{"compound": "free-standing (011) slab of monoclinic (P21/c) HfO₂ with 8 cation layers", "system": "after in-plane lattice relaxation, areas referred to the as-cut slab, bare surfaces", "method": "r²SCAN+rVV10", "remark": "this method missed its lab check", "change from the bulk in the spacing between cation layers 1 and 2 (counted from the surface, mean of both faces) [%]": -18.1, "change from the bulk in the spacing between cation layers 2 and 3 (counted from the surface, mean of both faces) [%]": 6.3, "change from the bulk in the spacing between cation layers 3 and 4 (counted from the surface, mean of both faces) [%]": -3.3, "change from the bulk in the spacing between cation layers 4 and 5 (counted from the surface, mean of both faces) [%]": 1.8}
{"compound": "unsupported 8-cation-layer (110) slab cleaved from ferroelectric o-Hf₀.₅Zr₀.₅O₂ (Pca21)", "system": "c-axis polarization, alternating hafnium and zirconium planes, H₂O uptake of 1 per 37 Å² per side", "method": "r²SCAN+rVV10", "remark": "not checked against measurements", "change from the bulk in the spacing between cation layers 1 and 2 (counted from the surface, mean of both faces) [%]": -7.5, "change from the bulk in the spacing between cation layers 2 and 3 (counted from the surface, mean of both faces) [%]": 3.3, "change from the bulk in the spacing between cation layers 3 and 4 (counted from the surface, mean of both faces) [%]": -1.9, "change from the bulk in the spacing between cation layers 4 and 5 (counted from the surface, mean of both faces) [%]": 1.0}
{"compound": "unsupported 8-cation-layer (011) slab cleaved from ferroelectric o-ZrO₂ (Pca21)", "system": "38 Å² surface cell with 1 × (3 O removed, 2 N substituted in) on each side, polar along [001]", "method": "r²SCAN+rVV10", "remark": "not checked against measurements; it may have no barrier to the lower form; only metastable", "change from the bulk in the spacing between cation layers 1 and 2 (counted from the polarization's positive face) [%]": -22.2, "change from the bulk in the spacing between cation layers 2 and 3 (counted from the polarization's positive face) [%]": 6.8, "change from the bulk in the spacing between cation layers 3 and 4 (counted from the polarization's positive face) [%]": 6.0, "change from the bulk in the spacing between cation layers 4 and 5 (counted from the polarization's positive face) [%]": -5.4, "change from the bulk in the spacing between cation layers 5 and 6 (counted from the polarization's positive face) [%]": 4.1, "change from the bulk in the spacing between cation layers 6 and 7 (counted from the polarization's positive face) [%]": -3.1}